Simulation summary

When Y on Si's site in zinc-blende GeSi [F-43m] is calculated with r2SCAN with HSE06 band edges (remark: this method missed its lab check), the highest stable charge is 1 e and the lowest stable charge is -1 e.

When the reaction Si-CH3 + H2 → Si-H + CH4 of one molecule with one Si-CH3 bond in hydrogenated amorphous silicon carbonitride (SiCN:H) with 39% H (modelled as Si36N22C28H54) (at one 1.85 Å bond picked for a low product, with the attacked Si bonded to 2 N and 2 C, and the leaving C to 3 H and 1 Si at angles of 108°, 110° and 114° to the bond) is calculated with r2SCAN+rVV10 (remark: this method missed its lab check on reaction energies; the glass is a bond-switching model), the reaction energy (from the free gas and the empty glass, with the by-product removed to the gas, negative if favourable) is -0.62 eV.

We ran HSE06 on r2SCAN geometries on an O atom (bonded to 1 Ga and 3 Zn; 3.28 Å from the defect) at an O vacancy holding one H (charge +1; as H on metal; the missing O was bonded to 1 Ga and 3 Zn; nearest metals Zn at 1.7 Å, Zn at 1.9 Å, Zn at 2.2 Å, Ga at 2.9 Å and Zn at 2.9 Å) in amorphous 1:3:6 indium-gallium-zinc oxide (remark: such values missed their lab check; a learned potential made the glass) and found that its quadrupole coupling C_Q of ¹⁷O is -3.00 MHz.

We ran HSE06 on one N atom replacing one O atom in amorphous In-Ga-Zn oxide (In:Ga:Zn atomic ratio 1:1:4) (at an O site originally bonded to Ga at 1.84 Å, Ga at 1.88 Å, Zn at 2.02 Å, Zn at 2.25 Å) (remark: a learned potential made the glass; not checked against measurements, and a related check on crystals missed; a single hole may be bound too weakly; one site in one model; includes a lasting rearrangement of the glass) and found that its effective correlation energy U is -0.61 eV.